According to HSE06 hybrid DFT, a neutral aluminum-on-molybdenum antisite defect in Ti₄MoAl₃ (P4/mmm) (pure-element reservoirs, 32-atom supercell) (remark: doubtful: it includes the strain energy of another functional's geometry) has a defect formation enthalpy ΔHf of 0.3 eV.
At the PET-OMAD-S (machine-learned potential) level, neutral interstitial tungsten in YW₄O₁₂ (I4/mmm) (pure-element reservoirs, 34-atom supercell) shows a defect formation enthalpy ΔHf of 4.2 eV.
According to rVV10, a neutral Nb vacancy in Nb2CSe2 (P-3m1) (35-atom cell, from the pure elements) has a defect formation enthalpy ΔHf of 4.9 eV.
According to PET-OMAD-S (machine-learned potential), a neutral Ta vacancy (next to 6 Mo, 2 Nb and 6 Ta) in Ta4NbMo3 (Pmmm) (32-atom cell, from the pure elements) has a defect formation enthalpy ΔHf of 4.2 eV.
According to r²SCAN+D3(BJ)-ATM, a neutral tungsten-on-molybdenum antisite defect in TaVW₄Mo₂ (P4̄m2) (pure-element reservoirs, 32-atom supercell) has a defect formation enthalpy ΔHf of 0.1 eV.
According to SevenNet-0 (machine-learned potential), a neutral vacancy on the gallium sublattice in Sc₄RuCu₂Ga (R3̄m) (pure-element reservoirs, 32-atom supercell) has a defect formation enthalpy ΔHf of 1.8 eV.
At the DFT (PBEsol) level, a neutral phosphorus-on-cobalt antisite defect in lithium cobalt phosphate (C2/c) (pure-element reservoirs, 42-atom supercell) shows a defect formation enthalpy ΔHf of 1.3 eV.
At the DFT (PBEsol) level, a neutral F vacancy in TlCrF6 (R-3) (32-atom cell, from the pure elements) shows a defect formation enthalpy ΔHf of 3.0 eV.